Simulation summary

Calculations on a neutral Ta vacancy (V_Ta) (14-fold site) in Ta8W in I4/mmm (calculated in a cell of 27 atoms) with PBEsol yield a N(E) within ~0.4 eV of E_F of 1.196 states/eV per atom.
With v2-sregTM, we obtain for ZrNi3Ge2Si2 in Pm a N(E) within ~0.4 eV of E_F of 0.406 states/eV per atom.